Calculations on the reaction O-H* + TiCl4 → O-TiCl3* + HCl at a full inhibitor layer of acetic acid (bound by AcOH + OH* → C2H3O2* + H2O; 3.4 per nm²) on a-SiO2 (4.1 OH/nm²) (1.45 nm² of surface per supercell) with r²SCAN+rVV10 (remark: one patch of a glass that a learned potential made; the slab has a lower form) yield a r‡(H–Cl) for the reacting atoms of 1.36 Å, a r‡(Ti–O) for the reacting atoms of 2.03 Å, a r‡(O–H) for the reacting atoms of 1.58 Å and a r‡(Ti–Cl) for the reacting atoms of 2.72 Å.
Calculations on the reaction O-H* + MoO2Cl2 → O-MoO2Cl* + HCl at a full inhibitor layer of butyltrihydroxysilane (bound by Si(nBu)(OH)3 + OH* → SiC4H11O3* + H2O; 3.6 per nm²), less one molecule per cell, on a-Al2O3 (7.2 OH/nm²) (1.11 nm² of surface per supercell) with r²SCAN+rVV10 (remark: an unconfirmed saddle; one patch of a glass that a learned potential made; the slab has a lower form) yield a r‡(H–Cl) for the reacting atoms of 1.87 Å, a r‡(Mo–O) for the reacting atoms of 3.14 Å, a r‡(O–H) for the reacting atoms of 1.01 Å and a r‡(Mo–Cl) for the reacting atoms of 3.54 Å.